{"formula": "low-density amorphous structure of InGaZnO4 at 5.53 grams per cubic centimetre", "case": "Ga atom (bonded to 5 O; 3.92 Å from the defect) at an O vacancy holding two H (charge +2; as one H on metal and a hydroxyl; the missing O was bonded to 3 In and 1 Ga; nearest metals Ga at 1.9 Å, In at 2.3 Å, In at 2.4 Å, In at 2.6 Å and In at 3.5 Å)", "xc": "r2SCAN meta-GGA", "remark": "not checked against measurements; a learned potential made the glass; includes a lasting rearrangement of the glass; without the cell's charged background, about 0.2 eV higher per unit of positive charge; with the core hole its sign may differ", "initial-state Ga 1s core-level binding energy shift relative to the Ga average in the defect-free film [eV]": 0.08, "initial-state gallium 1s core-electron binding energy minus that of the same atom without the defect [eV]": 0.00}